Computed values

At the RPBE level, ordered Os-for-Mo substitution (1 per 16 Mo sites) in molybdenum in Im-3m, No. 229 (charge-neutral Mo15Os cell with Pm-3m symmetry) shows a mean lattice constant a (of the host's cell) of 3.169 Å.